Simulation summary

Li2Ag8Be5Ge4SiS20 (space group C2), Ga_{Ge}
functional: the study of a defect (r2SCAN, against HSE06's band edges)
E_f(defect) at EF = (EV + EC)/2 for the most favorable chemical potentials: 0.05 eV

HgIn2Se4 (space group Fd-3m), Va_{In}^0
functional: r2SCAN+rVV10
ΔM_tot per vacancy: 0.00 Bohr magnetons

Lu6Mg5Ge5O24 (space group I-42d)
functional: r2SCAN
net spin moment: 0.00 μB per atom

Y12Ta2WTcO28 (space group P2)
functional: r2SCAN
B0: 149 GPa